DFT results

formula & space group & theory & remark & mixing energy relative to ScInN$_{2}$ and ScAlN$_{2}$ in the Pmm2 structure [meV/atom] \\
\hline
Al1 In2 N6 Sc3 & Pmm2 & DFT-LDA & doubtful: it includes the strain energy of another functional's geometry & 43.71 \\